Simulation summary

We ran PET-OMat-S (machine-learned potential) on BrClI2In4 in Cm and found that its isotropic aggregate VS is 0.986 km s⁻¹ and its Debye characteristic temperature from elastic data is 99.10 K.